BaZrIr [P4/nmm], (100) surface, 11.7 Å film
functional: optB88-vdW
computed VBM–CBM gap: 0.00 eV